{"compound": "OH⁻-mediated Si–Ge bond scission in the SiGe model cluster SiH₂(GeH₃)-GeH₃ in water", "system": "3 further explicit waters, etchant at 1 mol/L, associative path", "method": "DLPNO-CCSD(T)/CBS//B3LYP-D4 plus ωB97M-V/SMD solvation", "remark": "this method missed its lab check; ωB97M-V's barriers for Ge and SiGe are far above those from measured etch rates", "Gibbs energy barrier at 25 °C (largest rise from the reactants or any minimum reached first) [kJ/mol]": 58.9, "log10 of the Eyring rate per bond in s⁻¹ (25 °C, 1 mol/L of etchant)": 2.5}
{"compound": "Si-Si bond cleavage in Si(OH)₃-SiH₃ (a cluster model of silicon) by OH⁻ in aqueous solution", "system": "3 further explicit waters, etchant at 1 mol/L, associative path", "method": "LC-ωPBE-D3(BJ)/SMD//B3LYP-D4", "remark": "this method missed its lab check", "Gibbs energy barrier at 25 °C (largest rise from the reactants or any minimum reached first) [kJ/mol]": 49.2, "log10 of the Eyring rate per bond in s⁻¹ (25 °C, 1 mol/L of etchant)": 4.2}